crystal & space group & case & functional & remark & result \\
\hline
Fe5Ir & Cmmm & - & PBEsol+DMFT & - & highest long-lived on-site d-electron moment in the paramagnetic (PM) phase 2.233 μ_B; max. d-shell μ$_{inst}$ 2.591 μ_B \\
NbZrN & P4/nmm & - & PBEsol+DMFT & - & highest long-lived on-site d-electron moment in the paramagnetic (PM) phase 0.057 μ_B; max. d-shell μ$_{inst}$ 1.629 μ_B \\
TiRu$_{2}$CN$_{2}$ & Cm, #8 & constrained to the TiMo$_{2}$CN$_{2}$ lattice & PBEsol+DMFT & - & highest long-lived on-site d-electron moment in the paramagnetic (PM) phase 0.180 μ_B; max. d-shell μ$_{inst}$ 1.606 μ_B; quasiparticle mass renormalisation 1.163 \\
cubic perovskite strontium ferrate(IV) & Pm-3m, #221 & (110)-plane biaxial strain: +1.5% & PBEsol+DMFT & - & highest long-lived on-site d-electron moment in the paramagnetic (PM) phase 3.724 μ_B; max. d-shell μ$_{inst}$ 3.890 μ_B \\
ordered Co$_{3}$Si$_{0.5}$Ge$_{0.5}$ & Fm-3m, #225 & - & PBEsol+DMFT & - & highest long-lived on-site d-electron moment in the paramagnetic (PM) phase 0.578 μ_B; max. d-shell μ$_{inst}$ 1.524 μ_B; quasiparticle mass renormalisation 1.988 \\
SrCu3O4 & Cmmm & -1.5% uniaxial strain along [010] & PBEsol+DMFT & - & highest long-lived on-site d-electron moment in the paramagnetic (PM) phase 0.464 μ_B; max. d-shell μ$_{inst}$ 0.909 μ_B; quasiparticle mass renormalisation 3.426 \\
TiTaAl$_{2}$ & P2/m, #10 & - & PBEsol+DMFT & - & highest long-lived on-site d-electron moment in the paramagnetic (PM) phase 0.263 μ_B; max. d-shell μ$_{inst}$ 1.632 μ_B; quasiparticle mass renormalisation 1.160 \\
MnPt$_{5}$ & Cmmm, #65 & - & PBEsol+DMFT & - & highest long-lived on-site d-electron moment in the paramagnetic (PM) phase 3.982 μ_B; max. d-shell μ$_{inst}$ 4.083 μ_B \\
Hf3FeRh2 & P4/mmm & - & PBEsol+DMFT & - & highest long-lived on-site d-electron moment in the paramagnetic (PM) phase 0.723 μ_B; max. d-shell μ$_{inst}$ 1.800 μ_B; quasiparticle mass renormalisation 1.562 \\
B2 TiCo & Pm-3m, #221 & - & PBEsol+DMFT & - & highest long-lived on-site d-electron moment in the paramagnetic (PM) phase 0.486 μ_B; max. d-shell μ$_{inst}$ 1.625 μ_B; quasiparticle mass renormalisation 1.704 \\
RhCu$_{2}$Ga & P4/mmm, #123 & - & PBEsol+DMFT & - & highest long-lived on-site d-electron moment in the paramagnetic (PM) phase 0.036 μ_B; max. d-shell μ$_{inst}$ 1.119 μ_B; quasiparticle mass renormalisation 1.052 \\
A15 Mo$_{3}$Sn & Pm-3n, #223 & - & PBEsol+DMFT & - & highest long-lived on-site d-electron moment in the paramagnetic (PM) phase 0.124 μ_B; max. d-shell μ$_{inst}$ 1.768 μ_B; quasiparticle mass renormalisation 1.121 \\
CsLiMnTe$_{2}$ & I-4m2, #119 & (001)-plane biaxial strain: -1.6% & PBEsol+DMFT & not the ground state & highest long-lived on-site d-electron moment in the paramagnetic (PM) phase 4.807 μ_B; max. d-shell μ$_{inst}$ 4.827 μ_B \\
Ti5Pt3 & P-4m2 & - & PBEsol+DMFT & - & highest long-lived on-site d-electron moment in the paramagnetic (PM) phase 0.161 μ_B; max. d-shell μ$_{inst}$ 1.628 μ_B; quasiparticle mass renormalisation 1.172 \\
Ba$_{2}$ZrPdO$_{6}$ & Fm-3m, #225 & - & PBEsol+DMFT & - & highest long-lived on-site d-electron moment in the paramagnetic (PM) phase 0.029 μ_B; max. d-shell μ$_{inst}$ 1.102 μ_B \\
Mg$_{2}$AuRh & Fm-3m, #225 & - & PBEsol+DMFT & - & highest long-lived on-site d-electron moment in the paramagnetic (PM) phase 0.083 μ_B; max. d-shell μ$_{inst}$ 0.950 μ_B; quasiparticle mass renormalisation 1.085 \\